Simulation summary

Formula & Symmetry & Case & Method & Result \\
\hline
MgZrIrGa & No. 216 & - & PBEsol & bulk modulus B$_0$ 151 GPa \\
RbTcF$_6$ & No. 225 & (110) biaxial strain, ε = +3% & PET-OMat-S (machine-learned potential) & wavenumber of the lowest-lying optical phonon at the Brillouin zone centre (negative if imaginary) 34.09 1/cm \\
LuCo$_2$BGe & No. 107 & - & r²SCAN & average volume per atom 13 A^3/atom \\
Ba$_4$PI$_5$ & No. 12 & - & PBEsol & bulk modulus B$_0$ 13 GPa \\
Zn$_2$GeSiAs$_4$ & No. 121 & - & HSE06 & m$_h$* (harmonic average over directions) 0.127 m_e \\
LaYMo$_2$N$_6$ & No. 6 & ε_[001] = +2.4%, uniaxial & MACE-MPA-0+D3(BJ) (machine-learned potential) & average volume per atom 16 A^3/atom \\
Mg3ZnO4 & Cmmm & at 4 GPa & HSE06 & computed minimum direct band gap 5.527 eV \\
CsLiHgF6 & P312 & - & PBEsol & average volume per atom 19 A^3/atom \\